Computed values

crystal & symmetry & system & theory & remark & net spin on all the C atoms [electrons] & net spin on all the H atoms [electrons] & net spin on all the N atoms [electrons] & net spin on all the Si atoms [electrons] \\
\hline
4H-SiC & P63mc & N on C's site next to interstitial H, 4H polytype, charge +1, spin 1/2, on the quasi-cubic site of C, about Cs symmetry & r²SCAN on HSE06 geometries & this charge is never the stable one & 0.37 & 0.44 & 0.02 & 0.17 \\